{"formula": "rhombohedral CrAsBr", "sg": "R3m", "case": "Si substituting for As (site 2 of 2), dopant: Si, 6.25%", "xc": "PW91", "total spin magnetic moment of the cell [μ_B]": 33.02, "maximum spin magnetic moment on a single atom [μ_B]": 2.559}
{"formula": "monoclinic GeSi4", "sg": "C2/m", "case": "neutral Si monovacancy (site 2 of 4), 30 atoms per supercell", "xc": "LDA", "total spin magnetic moment of the cell [μ_B]": 0.003, "maximum spin magnetic moment on a single atom [μ_B]": 0.001}
{"formula": "TiSnS2Se2", "sg": "P3m1", "case": "neutral Cu interstitial, 24-atom cell", "xc": "vdW-DF", "remark": "doubtful: the moment doesn't fit the electron count, so bands are partly filled on this k-mesh", "total spin magnetic moment of the cell [μ_B]": 0.651, "maximum spin magnetic moment on a single atom [μ_B]": 0.200}
{"formula": "orthorhombic TaScO4", "sg": "Cmmm", "case": "P substituting for O (next to 1 Sc and 2 Ta), -3% (100) epitaxial strain ({110} in tetragonal indexing), dopant fraction 1/16", "xc": "GGA-PBE", "total spin magnetic moment of the cell [μ_B]": 1, "maximum spin magnetic moment on a single atom [μ_B]": 0.516}
{"formula": "antifluorite K2Te", "case": "I substituting for Te, 1 in every 8 substituted", "xc": "PBEsol+D3(BJ)", "remark": "doubtful", "total spin magnetic moment of the cell [μ_B]": 0.245, "maximum spin magnetic moment on a single atom [μ_B]": 0.003}
{"formula": "Cs6InAs3", "sg": "P21/m", "case": "Hg substituting for In, 1 in 4", "xc": "r2SCAN+D3(BJ)-ATM", "total spin magnetic moment of the cell [μ_B]": 1, "maximum spin magnetic moment on a single atom [μ_B]": 0.178}
{"formula": "monoclinic Cd2Mg2SeTe3", "sg": "C2", "case": "Bi substituting for Cd, 1 in every 8 substituted", "xc": "GGA-PBE", "total spin magnetic moment of the cell [μ_B]": 1, "maximum spin magnetic moment on a single atom [μ_B]": 0.564}
{"formula": "monoclinic GeSi2O6", "sg": "C2", "case": "Al substituting for Si, dopant: Al, 25%", "xc": "PBE+D3(BJ)", "total spin magnetic moment of the cell [μ_B]": 1, "maximum spin magnetic moment on a single atom [μ_B]": 0.274}